PBEsol gives Ti3TaAl8 (Imm2) (+1% biaxial strain in the (010) plane) a density of states within about 0.4 eV of the Fermi level of 0.480 states/eV per atom, an energy relative to the unstrained cell of 2.160 meV/atom and a mean in-plane stress, positive in tension of 2.299 GPa.

PBE gives monoclinic CrVPt2Cd2 (#8) a density of states within about 0.4 eV of the Fermi level of 0.900 states/eV per atom and a largest spin moment on one atom of 3.352 μB.

LAK predicts that tetragonal W3ReO12 (#123) (remark: doubtful) has a density of states within about 0.4 eV of the Fermi level of 0.121 states/eV per atom.

PBE+SOC gives SrCa3Si8 (C222) (-3.6% uniaxial strain along [010], other dimensions held) a density of states within about 0.4 eV of the Fermi level of 0.285 states/eV per atom.

PBE gives MnP-type ZrTe a density of states within about 0.4 eV of the Fermi level of 0.497 states/eV per atom.

PBEsol predicts that monoclinic WMoGe2Si2 (#8) has a density of states within about 0.4 eV of the Fermi level of 0.207 states/eV per atom.

r²SCAN predicts that monoclinic TaNbW2O8 (#6) (+3% uniaxial strain along [001], other dimensions held) has a density of states within about 0.4 eV of the Fermi level of 0.361 states/eV per atom and a uniaxial stress, positive in tension of 12.11 GPa.

PBE gives VWO5 (Pmm2) (+1.5% biaxial strain in the (001) plane) a density of states within about 0.4 eV of the Fermi level of 0.255 states/eV per atom, a spin polarisation near the Fermi level of 24.25 %, a largest spin moment on one atom of 0.589 μB, an energy relative to the unstrained cell of 7.662 meV/atom and a mean in-plane stress, positive in tension of 6.452 GPa.

PBEsol gives orthorhombic Ni3Cu4Al5 (#35) a density of states within about 0.4 eV of the Fermi level of 0.456 states/eV per atom.

PBE predicts that monoclinic ordered Si2.5Ge0.5P4 (#6) has a density of states within about 0.4 eV of the Fermi level of 0.133 states/eV per atom.

PBE predicts that monoclinic Al13Os4 (#12) has a density of states within about 0.4 eV of the Fermi level of 0.253 states/eV per atom.

r²SCAN gives orthorhombic Ti2TaCo6Al3 (#25) (+1% biaxial strain in the (001) plane) (remark: doubtful) a density of states within about 0.4 eV of the Fermi level of 0.521 states/eV per atom, a spin polarisation near the Fermi level of 10.95 % and a largest spin moment on one atom of 1.459 μB.

PBEsol gives β-Ag2Te (P21/c) (+1.5% biaxial strain in the (001) plane, other dimensions held) a density of states within about 0.4 eV of the Fermi level of 0.147 states/eV per atom, an energy relative to the unstrained cell of 4.506 meV/atom and a mean in-plane stress, positive in tension of 2.117 GPa.

RPBE predicts that monoclinic HfTi5N6 (#12) (+1.6% biaxial strain in the (010) plane, other dimensions held) has a density of states within about 0.4 eV of the Fermi level of 0.460 states/eV per atom, an energy relative to the unstrained cell of 9.531 meV/atom and a mean in-plane stress, positive in tension of 8.883 GPa.

r²SCAN gives orthorhombic Co2PtPd (#47) (spins ferromagnetic) a density of states within about 0.4 eV of the Fermi level of 0.874 states/eV per atom, a spin polarisation near the Fermi level of -65.42 % and a largest spin moment on one atom of 2.155 μB.

PBE predicts that orthorhombic Tl4AgScH8 (#65) has a density of states within about 0.4 eV of the Fermi level of 0.284 states/eV per atom.

PBEsol gives Ti2SiGe3 (C222) (+1% biaxial strain in the (001) plane) (remark: doubtful: the average over energy may be far from the value at the Fermi level itself, and can even change the other way) a density of states within about 0.4 eV of the Fermi level of 0.360 states/eV per atom.

rev-vdW-DF2 gives TiMo2ReTe8 (P-6m2) a density of states within about 0.4 eV of the Fermi level of 0.422 states/eV per atom.

WC predicts that rhombohedral MoCoAl10 (#148) (+2.4% biaxial strain in the (0001) plane) has a density of states within about 0.4 eV of the Fermi level of 0.468 states/eV per atom.

PBE predicts that trigonal Pb4Bi2O9 (#164) has a density of states within about 0.4 eV of the Fermi level of 0.129 states/eV per atom.

PBEsol predicts that orthorhombic NbMoCN (#31) has a density of states within about 0.4 eV of the Fermi level of 0.365 states/eV per atom.

PBEsol predicts that C14 Laves phase NbFe2 (#194) (-3% biaxial strain in the (0001) plane) (remark: doubtful) has a density of states within about 0.4 eV of the Fermi level of 1.238 states/eV per atom, a spin polarisation near the Fermi level of 6.57 %, a largest spin moment on one atom of 0.758 μB, an energy relative to the unstrained cell of 39.10 meV/atom and a mean in-plane stress, positive in tension of -17.16 GPa.

PBE+D3(BJ) gives simple cubic Sb (remark: doubtful) a density of states within about 0.4 eV of the Fermi level of 0.493 states/eV per atom and an energy relative to the R-3m structure of 45.53 meV/atom.

When unstrained MnTe (NiAs type, P63/mmc) is measured, the ordered moment is 5 μB (for Mn). rev-vdW-DF2 predicts that orthorhombic MnTe (#63) (+2.4% uniaxial strain along [010]) has a density of states within about 0.4 eV of the Fermi level of 0.722 states/eV per atom and a largest spin moment on one atom of 3.432 μB.

GFN1-xTB (tight binding) gives Ge11Sn (Cm) a density of states within about 0.4 eV of the Fermi level of 0.076 states/eV per atom.

optB88-vdW gives tetragonal Ru2CoSn (#123) a density of states within about 0.4 eV of the Fermi level of 1.362 states/eV per atom, a spin polarisation near the Fermi level of -22.47 % and a largest spin moment on one atom of 1.717 μB.

PBE+SOC gives tetragonal Ti3TaNb4Ru8 (#99) a density of states within about 0.4 eV of the Fermi level of 0.779 states/eV per atom.

PBEsol predicts that HfV3O8 (C222) has a density of states within about 0.4 eV of the Fermi level of 0.528 states/eV per atom, a spin polarisation near the Fermi level of 90.42 % and a largest spin moment on one atom of 1.076 μB.

PBE predicts that monoclinic GeSi5C5Sn (#8) (+3.6% shear strain between [100] and [010]) has a density of states within about 0.4 eV of the Fermi level of 0.089 states/eV per atom.

r²SCAN+rVV10 gives orthorhombic Hf2WVO8 (#65) a density of states within about 0.4 eV of the Fermi level of 0.296 states/eV per atom, a spin polarisation near the Fermi level of 73.85 % and a largest spin moment on one atom of 2.323 μB.

vdW-DF-cx predicts that TiSn3S8 (Pm) (+0.8% biaxial strain in the (001) plane) has a density of states within about 0.4 eV of the Fermi level of 0.135 states/eV per atom.

PBEsol predicts that orthorhombic HfTiV2O8 (#35) (+2% biaxial strain in the (010) plane) has a density of states within about 0.4 eV of the Fermi level of 0.373 states/eV per atom, a spin polarisation near the Fermi level of 91.90 %, a largest spin moment on one atom of 1.068 μB, an energy relative to the unstrained cell of 14.47 meV/atom and a mean in-plane stress, positive in tension of 10.84 GPa.